Calculated properties

r2SCAN gives NiFeSc₂C (P4/mmm) a B_0 of 123 GPa.

r2SCAN predicts that Pt₂PdY₄ (R3̄m) has a B_0 of 91 GPa.

r2SCAN gives Rh₂Ca₃Ge₃O₁₂ (Ia3̄d) a B_0 of 146 GPa.

r2SCAN predicts that TaRhBa₂O₆ (Fm3̄m) has a B_0 of 178 GPa.

r2SCAN gives Mn₆CaGe₆ (P6/mmm) a B_0 of 123 GPa.

r2SCAN+rVV10 gives La6Ge2AsTe3 (C2/m) a B_0 of 61 GPa.

r2SCAN gives CrTaP (Pnma) a B_0 of 234 GPa.

r2SCAN predicts that Sn₆Ir₇Sc₄ (Im3̄m) has a B_0 of 166 GPa.

r2SCAN+rVV10 predicts that tantalum triselenide (P2₁/m) has a B_0 of 46 GPa.

r2SCAN predicts that olivine iron germanium sulfide has a B_0 of 67 GPa.

r2SCAN predicts that AlPd₂Sr (Pmmn) has a B_0 of 60 GPa.

r2SCAN predicts that SrIr2As2 (I4/mmm) has a B_0 of 98 GPa.

r2SCAN predicts that Au₂LaSr (Amm2) has a B_0 of 55 GPa.

r2SCAN gives AlAg₃La (I4mm) a B_0 of 75 GPa.

r2SCAN gives RhPt₂ZnO₆ (Cmmm) a B_0 of 218 GPa.

r2SCAN gives Zn₂CoTi₂ (I4/mmm) a B_0 of 119 GPa.